F-terminated m-HfO2(-111) (18.3 F nm⁻²), C atom (bonded to 3 H and N; one of 8 alike) of intact adsorbed Sn(NMe2)4, coverage 0.76 per nm² / r²SCAN on r²SCAN+rVV10 geometries (remark: the surface is metastable, as it has a lower form; a bond of the surface opens) / initial-state Bader charge of C (no core hole) 0.28 e / C Bader charge (core-hole state, incl. hole charge) -0.80 e / Bader electron gain ΔN of the adsorbate in response to core ionization (overestimates the transferred charge) 0.08 / range of initial-state C 1s core-level shifts among like atoms (max − min) 0.63 eV